tetragonal Pu2SOCl2 [#115] by LDA+U => largest spin moment on one atom 4.633 μB
rhombohedral Ni2CoGaO6 [#146], +3% biaxial strain parallel to (0001), zero out-of-plane strain by r2SCAN => largest spin moment on one atom 1.487 μB, energy relative to the unstrained cell 26.45 meV/atom, mean in-plane stress, positive in tension 15.00 GPa